First-principles data

Formula, Symmetry, lab value, Functional, Result
RbNa2AgBr4, Cmcm, -, r²SCAN+rVV10 shifted to the HSE06 gap, photon energy hν at the 1 per micron onset of direct absorption 4.21 eV; theoretical absorption onset energy minus bandgap 0.05 eV; photon energy hν at the 10 per micron onset of direct absorption 5.07 eV; absorption coefficient at 589 nm from direct transitions 0.00 per μm; ideal solar conversion efficiency of a 0.5 micron thick PV cell without phonon-assisted absorption 0.0 %
UPtRbSe3, Cmcm, -, r²SCAN+rVV10, Pt–Se nearest-neighbor distance 2.50 Å; U–Se nearest-neighbor distance 2.82 Å; Rb–Se nearest-neighbor distance 3.42 Å
FeMnZrP2, I-4m2, -, r2SCAN, average net Bader charge per Zr atom 1.72 e; average net Bader charge per Mn atom 0.19 e; average net Bader charge per Fe atom -0.04 e; average net Bader charge per P atom -0.94 e
TiAgLaO4, P4/nmm, -, r2SCAN, average net Bader charge per Ag atom 0.67 e; average net Bader charge per La atom 2.12 e; average net Bader charge per Ti atom 2.28 e; average net Bader charge per O atom -1.27 e
NpK2S3, C2/m, -, r²SCAN+rVV10, Np–S nearest-neighbor distance 2.72 Å; K–S nearest-neighbor distance 3.02 Å
Ca2BaSb2, P-3m1, -, r²SCAN+rVV10, E_form -1.28 eV per atom
Ga3Cr4Zr2N3, C2/c, -, r2SCAN, 4d-projected local density of states at the Fermi level per eV per zirconium atom 0.59; 3d-projected local density of states at the Fermi level per eV per chromium atom 1.24; 4s-projected local density of states at the Fermi level per eV per gallium atom 0.010; 4p-projected local density of states at the Fermi level per eV per gallium atom 0.11; 2p-projected local density of states at the Fermi level per eV per nitrogen atom 0.093
TaAlGe, Fdd2, -, r2SCAN, Ge 4p PDOS per atom integrated over occupied states 2.8; occupied Ge 4p band center relative to the Fermi level -3.50 eV
Zr2Pt2AlBi, I-42d, -, r2SCAN, E_form -1.03 eV per atom
ZnPd2Mo, P4/mmm, -, r2SCAN, interband ε2 at 3 eV 20; interband ε2 at 5 eV 8.3
Ho3CeS6, P21/m, -, r2SCAN, average electron effective mass 0.78 m0
CuTi3S6, R-3, -, r2SCAN, mean atoms-in-molecules (AIM) basin volume for Cu 11.0 Å^3; mean atoms-in-molecules (AIM) basin volume for Ti 8.9 Å^3; mean atoms-in-molecules (AIM) basin volume for S 23.2 Å^3
Y5Ca3Se8, R-3m, -, r2SCAN, interband ε2 at 3 eV 0.89; interband ε2 at 5 eV 5.9
LaTl3Sb2Te6, C2/m, -, r²SCAN+rVV10, "tellurium 5p band centre (filled states only, valence band top at zero) -2.15 eV"
Sn2GaAgSr, I-4m2, -, r2SCAN, Ag–Sn nearest-neighbor distance 2.80 Å; Ga–Sn nearest-neighbor distance 2.80 Å; Sr–Sn nearest-neighbor distance 3.67 Å
In3MgTl3Br8, R-3m, -, r²SCAN+rVV10, cell volume per atom 36.8 Å³ per atom
CaBa3S4, P4/mmm, -, r²SCAN+rVV10, cell volume per atom 30.5 Å³ per atom
Ce2SeS, R-3m, -, r2SCAN, cell volume per atom 26.0 Å³ per atom
NbBe2, Fd-3m, formation enthalpy -14.6 kcal/mol (298 K), r2SCAN, E_form -0.21 eV per atom
NiCa2C2, C2/c, -, r2SCAN, C44 7.8 GPa; C55 94.1 GPa; C66 30.1 GPa; C15 77.1 GPa; C25 -14.0 GPa; C35 27.3 GPa
In4YLa5, P4/mmm, -, r2SCAN, worst-axis resistivity scaling figure of merit ρ0 × λ 112 ×10⁻¹⁶ Ω m²
PtLiCsBr6, P312, -, r²SCAN with spin–orbit coupling, spin splitting of the valence band 150 meV; conduction-band spin splitting Δc 19 meV
Ni9MnY2, P4/mmm, -, r2SCAN, magnetization 0.50 T; DOS spin polarization at EF -60 %
CuNi, I41/amd, -, r2SCAN, Cu NQCC (absolute value) 4.26 MHz; highest nuclear quadrupole resonance frequency of copper 2.13 MHz